First-principles data

CrNbCN in P4/mmm, tetragonal, neutral chromium-on-niobium antisite defect (Cr_Nb), vs. pure elements, 32 atoms/cell
functional: PET-OMat-S (machine-learned potential)
defect formation energy: 1.50 eV

calcium zirconium oxide (Ca2ZrO4) in Pbam, orthorhombic, (010) slab, 4.9 Å thick film
functional: SCAN+rVV10
remark: doubtful: it includes the strain energy of another functional's geometry
γ_surf: 1.50 J m⁻²

Ta4W3 in R-3m, Sc substituting for Ta (next to 5 Ta and 3 W), 1 in 16
functional: DFT-PBEsol
near-Fermi-level density of states (DOS, window half-width ≈ 0.4 eV): 0.857 states/eV per atom

Au-Ag-Zn compound AuAg14Zn in Amm2, orthorhombic, neutral hydrogen interstitial defect (H_i), vs. pure elements, 32 atoms/cell
functional: hybrid DFT (HSE06)
remark: doubtful: it includes the strain energy of another functional's geometry
defect formation energy: 0.73 eV

PtPd4Ag3Au in Imm2
functional: PET-OMAD-S (machine-learned potential)
mixing energy relative to PtPd4Ag4 and PtPd4Au4 in the I4/mmm structure: -4.162 meV/atom

Mg-La-Pt-Al compound MgLaPt4Al2 in R-3m, rhombohedral, (11-20) slab, 4.3 Å thick film
functional: DFT (r2SCAN)
mean nearest-neighbour distance: 2.550 Å
film thickness t from the outermost nuclear positions: 2.722 Å
minimum interatomic distance: 2.464 Å

sodium lanthanum iron oxide (NaLa2FeO6) in R-3, rhombohedral, zirconium atom occupying a lanthanum lattice site (Zr_La), on 1 of 6 sublattice sites
functional: DFT (r2SCAN)
remark: doubtful: the run may have ended in a false, metastable or unconverged electronic or spin state
highest spin magnetic moment among all atomic sites: 2.422 μ_B

δ-tungsten mononitride, arsenic atom occupying a tungsten lattice site (As_W), on 1 of 18 sublattice sites
functional: DFT-PBEsol
energy of substitution: 2.00 eV

Mn-Pd-Al compound MnPd3Al4 in P4/mmm, tetragonal
functional: HSE12
calculated band-gap energy: 0.00 eV

Sr2Si (distrontium silicide) in Pnma, orthorhombic
functional: PBEsol+D3(BJ)
calculated minimum direct energy gap: 0.265 eV

Pu-Pt-In compound Pu2Pt2In in P4/mbm, tetragonal, (100) slab, 7.6 Å thick film
functional: optB86b-vdW
remark: not the ground state
work function: 3.33 eV

Fe-Au-Zn compound FeAuZn in P4/nmm, tetragonal
functional: DFT-PBEsol
magnetization M: 0.70 μ_B/atom

hafnium vanadium tin antimonide (Hf10VSnSb4) in C2, monoclinic, phosphorus atom occupying an antimony lattice site (P_Sb), on 1 of 8 sublattice sites
functional: DFT-PBEsol
energy of substitution: -0.76 eV

iron cobalt nitride (Fe6Co2N) in I4/mmm, tetragonal, (101) slab, 12.3 Å thick film
functional: DFT-PBEsol
near-Fermi-level density of states (DOS, window half-width ≈ 0.2 eV): 0.977 states/eV per atom
DOS spin polarization near EF: -42.57 %
highest spin magnetic moment among all atomic sites: 2.363 μ_B

Cs2AlF5 (dicesium pentafluoroaluminate) in P4/mmm, tetragonal, silicon atom occupying an aluminum lattice site (Si_Al), on 1 of 4 sublattice sites
functional: r2SCAN+rVV10
remark: doubtful
net spin magnetic moment per cell: 0.111 μ_B
highest spin magnetic moment among all atomic sites: 0.001 μ_B

La-Ru-Pd compound La2RuPd in Fm-3m, cubic, (110) slab, 7.5 Å thick film
functional: DFT (r2SCAN)
γ_surf: 0.99 J m⁻²

Sr3LaTa2Fe2O12 in P1, triclinic
functional: DFT (r2SCAN)
lattice constant a: 5.629 Å
unit-cell edge length b: 5.639 Å
cell parameter along the c axis: 7.984 Å

gold antimonide (Au3Sb) in Pmmn, orthorhombic
functional: DFT-PBEsol
calculated band-gap energy: 0.00 eV

Zn4SiGeSe8 in I-4, tetragonal
functional: DFT-PBEsol
hole effective mass (harmonic mean over directions): 0.958 m0
mixing energy relative to Zn2SiSe4 and Zn2GeSe4 in the I-42d structure: 0.898 meV/atom

V5Ge in Cmmm
functional: MACE-MPA-0 (machine-learned potential)
modulus of rigidity (Hill average): 58.55 GPa
isotropic Young's modulus in the Voigt–Reuss–Hill (VRH) scheme: 157.3 GPa
isotropic Poisson ratio (VRH): 0.343
longitudinal acoustic velocity (polycrystalline average): 6.009 km/s
vt (polycrystal): 2.935 km/s
θD^el: 414.0 K

titanium aluminum carbide (Ti2AlC) in R-3m, rhombohedral
functional: r2SCAN+D3(BJ)-ATM
near-Fermi-level density of states (DOS, window half-width ≈ 0.4 eV): 0.387 states/eV per atom

CoSBr in C2/m, monoclinic, isolated sheet, 1L nanosheet
functional: DFT (LDA)
electron affinity (EA): 5.09 eV

CaFe2SiP in I4mm, tetragonal, neutral silicon vacancy (V_Si), 25 atoms/cell
functional: HSEsol
DOS spin polarization near EF: -0.35 %
highest spin magnetic moment among all atomic sites: 2.905 μ_B

MoNi2Si3 in Pmc21
functional: DFT (r2SCAN)
lattice constant a: 3.412 Å
unit-cell edge length b: 8.658 Å
cell parameter along the c axis: 5.190 Å

Ni-Au-Ag-In compound NiAuAgIn2 in P3m1, trigonal, neutral silver-on-indium antisite defect (Ag_In) (next to 3 Ag, 3 Au, 3 In and 2 Ni), 30 atoms/cell
functional: r2SCAN+SOC
near-Fermi-level density of states (DOS, window half-width ≈ 0.4 eV): 0.473 states/eV per atom

indium gallium aluminum phosphide (In2Ga2Al3P7) in P1, triclinic, neutral phosphorus-on-indium antisite defect (P_In) (site 1 of 2), vs. pure elements, 28 atoms/cell
functional: PBEsol+D3
remark: doubtful: it includes the strain energy of another functional's geometry
defect formation energy: 2.14 eV

Ag2ZnSiO4 in Pc, monoclinic, chromium atom occupying a silicon lattice site (Cr_Si), on 1 of 4 sublattice sites
functional: hybrid DFT (HSE06)
remark: doubtful
calculated largest spacing between adjacent energy levels near the Fermi level: 1.571 eV

V5B2P in I4/mcm, tetragonal, neutral phosphorus-on-vanadium antisite defect (P_V) (14-fold site), vs. pure elements, 32 atoms/cell
functional: DFT (r2SCAN)
defect formation energy: 3.07 eV

rutile-type ruthenium oxide, molybdenum atom occupying a ruthenium lattice site (Mo_Ru), on 1 of 8 sublattice sites
functional: DFT-PBEsol
energy of substitution: -2.47 eV

LaNi2In in R-3m, (11-20) surface, 11.1 Å film
functional: BLYP
near-Fermi-level density of states (DOS, window half-width ≈ 0.2 eV): 0.767 states/eV per atom

TaPt2Pd in Pmmn, W substituting for Ta, 1 in 8
functional: rev-vdW-DF2
near-Fermi-level density of states (DOS, window half-width ≈ 0.4 eV): 0.493 states/eV per atom

Ti-Pt-In compound TiPt12In3 in P4/mmm, tetragonal, neutral platinum vacancy (V_Pt) (site 3 of 5), vs. pure elements, 32 atoms/cell
functional: DFT-PBEsol
defect formation energy: 1.43 eV